Calculated properties

formula  space group  case  functional  remark  result
B2PN  -  sheet, +1.6% uniaxial strain along a shortest lattice vector  PBEsol  -  directionally averaged hole effective mass (harmonic mean) 0.313 m₀; strain-induced change in total energy 4.596 meV atom⁻¹; in-plane uniaxial stress (+ tensile, − compressive) 2.581 N/m
Zn5SeTe4  R3m  -  revTPSS  -  electron band mass 0.12 m₀
cubic ordered Ge0.125Si0.875  P-43m  -  HSE06  -  calculated minimum direct band gap 0.991 eV
monoclinic PtCo3Si4  Pm  -  PBE  doubtful  density of states N(E) averaged over approximately E_F ± 0.2 eV 0.303 states/eV per atom